fluorinated rutile SnO2(110), with 9.3 F per nm², reaction Sn(CF3COO)4* → Sn vacancy + Sn(CF3COO)4(g) at a top Sn atom (originally bonded to 5 O and 1 F), 1.29 nm² cell by rev-vdW-DF2//r2SCAN+rVV10 (remark: not checked against measurements; a state may be metastable; sensitive to the slab's thickness) → E_des of the etch product 2.44 eV
α-AlF3(01-12) at its fivefold site, reaction Al(PEt3)* + 3 F* → Al vacancy + AlF3(PEt3)(g) at a top Al atom (originally bonded to 5 F), 1.92 nm² cell by ωB97M-V//r2SCAN+rVV10 (remark: not checked against measurements) → E_des of the etch product 5.81 eV
clean bixbyite Sc2O3(111), reaction Sc(hfac)3* + 3 H* (on O) → Sc vacancy holding 3 H + Sc(hfac)3(g) at a top Sc atom (originally bonded to 5 O), 1.67 nm² slab cell by ωB97M-V//r2SCAN+rVV10 (remark: not checked against measurements; a state may be metastable; crowded by its periodic images; the last uptake includes an O atom's return to its site) → E_des of the etch product 5.25 eV
fluorinated monoclinic ZrO2(-111), with 18.0 F per nm², reaction Zr(NH3)2* + 4 F* → Zr vacancy + ZrF4(NH3)2(g) at a top Zr atom (originally bonded to 6 F; already out on the surface, 6.4 Å from its lattice site), in a rebuilt form of the surface, 1.33 nm² cell by ωB97M-V//r2SCAN+rVV10 (remark: not checked against measurements; the last uptake includes an O atom's return to its site; the surface has many rebuilt forms, and lower ones may exist; the surface is metastable, as it has a lower form) → E_des of the etch product 3.65 eV
β-ZrF4(100) with one added ZrF4 unit, reaction Zr(NH2)2* + 2 F* → ZrF2(NH2)2(g) at the added Zr atom (originally bonded to 6 F), 1.54 nm² cell by rev-vdW-DF2//r2SCAN+rVV10 (remark: not checked against measurements; a state may be metastable) → E_des of the etch product 2.38 eV
bare beta-Ga2O3(010), reaction Ga(SCH3)3* + 3 H* (on O) → Ga vacancy holding 3 H + Ga(SCH3)3(g) at a top Ga atom (originally bonded to 3 O), 1.37 nm² slab cell by r2SCAN+rVV10 (remark: not checked against measurements; a state may be metastable; the surface is metastable, as it has a lower form) → E_des of the etch product 4.23 eV
(100) facet of LiF, reaction Li(N2H4)* + F* → Li vacancy + LiF(N2H4)(g) at a top Li atom (originally bonded to 5 F), 1.18 nm² slab cell by HSE06-D3(BJ)//r2SCAN+rVV10 (remark: not checked against measurements) → E_des of the etch product 3.75 eV
(10-14) facet of MgCl2, reaction Mg(SCH3)2* → Mg vacancy + Mg(SCH3)2(g) at a top Mg atom (originally bonded to 5 Cl), 1.56 nm² slab cell by HSE06-D3(BJ)//r2SCAN+rVV10 (remark: not checked against measurements) → E_des of the etch product 4.15 eV
chlorinated monoclinic HfO2(-111), with 9.2 Cl per nm², reaction Hf(OiPr)2* + 2 Cl* → Hf vacancy + HfCl2(OiPr)2(g) at a top Hf atom (originally bonded to 4 O and 3 Cl), 1.31 nm² cell by RPBE//r2SCAN+rVV10 (remark: not checked against measurements; includes the strain of a crowded layer; may include a rearrangement of the surface) → E_des of the etch product -0.37 eV
SnF4(001), reaction Sn(CH3CN)* + 4 F* → Sn vacancy + SnF4(CH3CN)(g) at a top Sn atom (originally bonded to 6 F), 1.65 nm² cell by HSE06-D3(BJ)//r2SCAN+rVV10 (remark: not checked against measurements) → E_des of the etch product 4.07 eV
(001) facet of CuCl2, reaction Cu(SMe2)2* + 2 Cl* → Cu vacancy + CuCl2(SMe2)2(g) at a top Cu atom (originally bonded to 4 Cl), 1.67 nm² slab cell by HSE06-D3(BJ)//r2SCAN+rVV10 (remark: not checked against measurements; a lower magnetic state may exist; a state may be metastable; its electronic state is in doubt) → E_des of the etch product 2.20 eV
(10-14) facet of FeCl2, reaction Fe(hfac)2* → Fe vacancy + Fe(hfac)2(g) at a top Fe atom (originally bonded to 5 Cl), 1.50 nm² slab cell by rev-vdW-DF2//r2SCAN+rVV10 (remark: not checked against measurements; includes a rearrangement of the surface; its electronic state is in doubt; the vacancy's form may be peculiar to r2SCAN+rVV10) → E_des of the etch product 0.19 eV
fivefold-coordinated site on ScF3(100), reaction Sc(dmae)2* + F* → Sc vacancy + ScF(dmae)2(g) (dmae = 2-dimethylaminoethoxide) at a top Sc atom (originally bonded to 5 F), 1.62 nm² slab cell by rev-vdW-DF2//r2SCAN+rVV10 (remark: not checked against measurements; a state may be metastable; includes a rearrangement of the surface; the vacancy's form may be peculiar to r2SCAN+rVV10) → E_des of the etch product 5.47 eV
InF3(01-12), reaction In(tfac)3* → In vacancy + In(tfac)3(g) (tfac = trifluoroacetylacetonate) at a top In atom (originally bonded to 6 F), 1.17 nm² cell by HSE06-D3(BJ)//r2SCAN+rVV10 (remark: not checked against measurements; a state may be metastable; crowded by its periodic images) → E_des of the etch product 2.32 eV
(10-14) facet of MnCl2, reaction Mn(OiPr)* + Cl* → Mn vacancy + MnCl(OiPr)(g) at a top Mn atom (originally bonded to 5 Cl), 1.58 nm² slab cell by ωB97M-V//r2SCAN+rVV10 (remark: not checked against measurements) → E_des of the etch product 3.53 eV
fluorinated α-Al2O3(0001) with 15.3×10¹⁴ F/cm², reaction Al(SCH3)3* → Al vacancy + Al(SCH3)3(g) at a top Al atom (originally bonded to 3 O and 3 F), 1.37 nm² slab cell by r2SCAN+rVV10 (remark: not checked against measurements) → E_des of the etch product 1.40 eV